DFT results

SrN₃I [P2₁/m, monoclinic]; HSE06 hybrid DFT; calculated lowest direct bandgap: 4.114 eV
LuInSi2O7 [C2]; DFT-LDA; hole conductivity effective mass (directional harmonic mean): 2.805 m_0